Calculated properties

Q: What does r²SCAN give for W hopping between interstitial positions in zinc-blende ZnTe (q = 0, unpaired electrons: 4) (remark: The search reached its limit of time before it had tried every likely hop, so a lower path is likelier than usual; this method missed its lab check)?
A: The ΔE_m for three-dimensional migration is 0.79 eV.

Task: estimate the RPA+ on r2SCAN's orbitals result for Ni hopping between interstitial positions in monoclinic zirconium dioxide (q = 0) (remark: this method missed its lab check).
Answer: (1 0 0) in-plane migration barrier 1.86 eV

Task: estimate the RPA+ on HSE06's orbitals result for Pd hopping between interstitial positions in corundum aluminum oxide (q = 0) (remark: r2SCAN's value in the smaller cell, where this and the later corrections are taken, differs from the larger cell's by 0.24 eV; this method missed its lab check).
Answer: (0 0 1) in-plane migration barrier 1.70 eV

Q: What does RPA+ on r2SCAN's orbitals give for Ni hopping between interstitial positions in rhombohedral LAO (q = +1, unpaired electrons: 1) (remark: this method missed its lab check)?
A: The ΔE_m for three-dimensional migration is 2.09 eV.

Q: What does r²SCAN give for Ni hopping between interstitial positions in zinc-blende boron arsenide (q = 0) (remark: this method missed its lab check)?
A: The ΔE_m for three-dimensional migration is 1.08 eV.

Task: estimate the HSE06 result for Sr migration by the vacancy mechanism in SrO (rock-salt, charge -2) (remark: not checked against measurements).
Answer: migration barrier for a nearest-neighbor hop of 3.65 Å 1.74 eV

Task: estimate the HSE06 result for Ti hopping between interstitial positions in diamond-cubic silicon (Fd-3m) (q = 0, unpaired electrons: 2).
Answer: ΔE_m for 3D migration 1.80 eV

Task: estimate the HSE06 result for Be hopping between interstitial positions in zinc-blende boron nitride (q = +2) (remark: this method missed its lab check).
Answer: ΔE_m for three-dimensional migration 1.94 eV

Task: estimate the r²SCAN result for He migration by the interstitial mechanism in Si3N4 (β-phase, charge 0) (remark: this method missed its lab check).
Answer: migration barrier along [0 0 1] 0.00 eV

Q: What does HSE06 give for Hf migration by the interstitial mechanism in MgO (Fm-3m) (rock-salt, charge +4) (remark: 1 of the search's elastic bands or relaxations gave no result, which could hide a lower path; r2SCAN's barrier changed by +1.18 eV from the smaller supercell to the larger, so it may not be converged in the cell's size; In r2SCAN another form that isn't compact lies up to 0.4 eV below the one that the barrier counts from)?
A: The ΔE_m for 3D migration is 3.92 eV.

Task: estimate the r2SCAN on a learned potential's paths result for Ge vacancy diffusion in NiYGe3 (Cmmm) (path: the easiest).
Answer: migration barrier 0.65 eV

Q: What does HSE06 give for B hopping between interstitial positions in zircon-type hafnium orthosilicate (q = +3) (remark: this method missed its lab check)?
A: The migration barrier along [0 0 1] is 0.60 eV.

Q: What does RPA+ on r2SCAN's orbitals give for N hopping between interstitial positions in tetragonal STO (q = +3) (remark: this method missed its lab check)?
A: The (0 0 1) in-plane migration barrier is 0.36 eV.

Q: What does RPA+ on r2SCAN's orbitals give for migration of the Ge_{Ti}–V_{Ti} pair in rutile titania (q = -4) (remark: this method missed its lab check)?
A: The migration barrier along [0 0 1] is 1.71 eV.

Q: What does HSE06 on a learned potential's paths give for Te vacancy diffusion in CdHgTe2 (P-4m2) (ion charge: -2, path: the easiest)?
A: The migration barrier is 1.00 eV.

Q: What does r2SCAN on a learned potential's paths give for Pt vacancy diffusion in fcc platinum (path: the easiest)?
A: The migration barrier is 1.22 eV.

Q: What does r²SCAN give for Sn hopping between interstitial positions in zinc-blende ZnS (F-43m) (q = +2) (remark: In r2SCAN a form with the displaced host atom further from the guest, or the host further rearranged, lies up to 0.2 eV below the lowest compact form)?
A: The ΔE_m for 3D migration is 0.34 eV.

Task: estimate the r2SCAN on a learned potential's paths result for Cu migration by the vacancy mechanism in Cu2ZnSiS4 (Pmn21) (charge: 1, path: the easiest).
Answer: migration barrier 0.91 eV

Task: estimate the CCSD(T) embedded in RPA+ result for B migration by the interstitial mechanism in HfO2 (polar orthorhombic, charge +3) (remark: this method missed its lab check).
Answer: migration barrier along [0 0 1] 0.68 eV

Task: estimate the r²SCAN result for Ge hopping between interstitial positions in α-quartz silicon dioxide (P3221) (q = +2).
Answer: migration barrier along [0 0 1] 0.17 eV and upper limit of the migration energy for three-dimensional diffusion 1.30 eV

Q: What does RPA+ on HSE06's orbitals give for S hopping between interstitial positions in zinc-blende gallium(III) phosphide (q = 0)?
A: The ΔE_m for three-dimensional migration is 0.96 eV.

Task: estimate the RPA+ on HSE06's orbitals result for migration of the F_{O}–V_{O} pair in α-quartz germania (q = +3) (remark: The guest and the vacancy have formal charges of one sign, so they may repel, and be kept together only by the definition; In r2SCAN a form with the empty site further from the guest, or the host further rearranged, lies up to 0.2 eV below the lowest compact form; this method missed its lab check).
Answer: migration barrier along [0 0 1] 2.42 eV

Q: What does r²SCAN give for He migration by the interstitial mechanism in CdTe (F-43m) (zinc-blende, charge 0)?
A: The ΔE_m for 3D migration is 0.41 eV.

Q: What does RPA+ on r2SCAN's orbitals give for Fe migration by the interstitial mechanism in Sc2O3 (bixbyite, charge +3, unpaired electrons: 5) (remark: this method missed its lab check)?
A: The ΔE_m for three-dimensional migration is 1.66 eV.

Q: What does r²SCAN give for Ga vacancy diffusion in β-gallium(III) oxide (q = -3) (remark: r2SCAN's structures in the smaller cell weren't those of the larger; not checked against measurements)?
A: The migration barrier for a nearest-neighbor hop of 3.04 Å is 0.96 eV.

Q: What does HSE06 on a learned potential's paths give for Cu migration by the vacancy mechanism in CaYCuTe2S (Cmcm) (charge: 1, path: the easiest)?
A: The migration barrier is 0.62 eV.

Q: What does r²SCAN give for Sb hopping between interstitial positions in diamond-cubic germanium (Fd-3m) (q = +1)?
A: The ΔE_m for 3D migration is 0.80 eV.

Task: estimate the CCSD(T) embedded in RPA+ result for H hopping between interstitial positions in ordered zinc-blende SiGe (q = -1) (remark: The region's orbitals weren't clearly set apart from the rest in both structures, so the two regions may not be alike; The program warned of embedding_orbital_count_uncertain).
Answer: ΔE_m for three-dimensional migration 0.80 eV

Task: estimate the RPA+ on HSE06's orbitals result for Be hopping between interstitial positions in 3C-silicon carbide (q = +2) (remark: this method missed its lab check).
Answer: ΔE_m for three-dimensional migration 2.62 eV

Task: estimate the r2SCAN on a learned potential's paths result for O vacancy diffusion in ceria (cerium dioxide) (Fm-3m) (ion charge: -2, path: the easiest).
Answer: migration barrier 0.58 eV

Q: What does HSE06 on a learned potential's paths give for Cd vacancy diffusion in GaCdSbS (R3m) (ion charge: 2, path: the easiest)?
A: The migration barrier is 0.85 eV.

Q: What does r²SCAN give for As hopping between interstitial positions in zinc-blende ZnSe (F-43m) (q = +1)?
A: The ΔE_m for 3D migration is 0.70 eV.